Simulation summary

formula  theory  remark  Mo monovacancy formation energy [eV]  formation energy E_f of the Mo self-interstitial defect [eV]
Mo self-diffusion along the Σ5 (310)[001] symmetric tilt grain boundary in bcc Mo  r2SCAN meta-GGA  this method missed its lab check  2.01  2.13